Computed values

We ran PBEsol on tetragonal intermetallic Ti3RhPt2 (P4/mmm) and found that its wavenumber of the lowest-lying optical phonon at the Brillouin zone centre (negative if imaginary) is 65.28 cm^-1.